Q: What does r2SCAN give for tetragonal GeNbSi5W2 (I4mm)?
A: The shear elastic modulus is 175 GPa and the Young's modulus is 411 GPa.

Q: What does AMSET without the carriers' screening of phonons (r2SCAN's bands fitted to HSE06's, with spin-orbit coupling) give for monoclinic P4Ru (C2/c) (temperature: 600, bands: hse06, carriers: holes, doping: 19)?
A: The Seebeck coefficient calculated with AMSET at 600 K and a hole concentration of 10¹⁹ cm⁻³ is 482 μV/K, the maximum p-type power factor at 600 K from AMSET is 51.7 μW/(cm K²), the doping-optimised p-type AMSET power factor along the most favourable axis at 600 K is 61.1 μW/(cm K²), the best-to-worst-axis S²σ ratio at 600 K from AMSET, at the hole concentration that maximises the best-axis S²σ is 1.8 and the maximum p-type thermoelectric figure of merit at 600 K (assumed κ_L) is 1.62.

Task: estimate the vdW-DF-cx result for trigonal C2Na2Pd (P-3m1).
Answer: net spin moment 0.0 Bohr magnetons per atom

Q: What does r2SCAN give for tetragonal Al3MgPd4 (I4/mmm)?
A: The formation energy is -0.9 eV atom⁻¹.

Task: estimate the r2SCAN result for tetragonal BeP2 (I41/a).
Answer: shear elastic modulus 78 GPa and Young's modulus 183 GPa

Task: estimate the Boltzmann equation in r2SCAN, with Si's mass set to 72.6 result for tetragonal Be6O8Si (P-42m) (temperature: 300, mass of: Si, mass: 72.6).
Answer: directionally averaged κ_L at room temperature from the r2SCAN phonon BTE with one element's mass altered 78.89 W/(m K), largest principal value of the r2SCAN BTE lattice thermal conductivity tensor at room temperature with the mass of one element artificially altered 81.99 W/(m K), minimum over directions of the lattice thermal conductivity κ_l at room temperature from r2SCAN Boltzmann transport with mass substitution on one element 72.69 W/(m K), lattice thermal conductivity anisotropy κ_max/κ_min at room temperature with one element's mass changed (BTE, r2SCAN) 1.13, isotopically pure average lattice thermal conductivity at room temperature (r2SCAN, BTE, one element's mass changed) 81.02 W/(m K) and mean relative phonon linewidth at room temperature (BTE, r2SCAN, one element's mass changed) 0.27 %

Q: What does HSE06 give for monoclinic AuNaO2 (P21/c)?
A: The calculated smallest valence-to-conduction band separation at the same k-point is 3.44 eV.

Q: What does r2SCAN give for trigonal Ba3O9Sb2Zn (P-3m1)?
A: The mass density is 6.99 g/cc and the cohesive energy per atom is 4.87 eV atom⁻¹.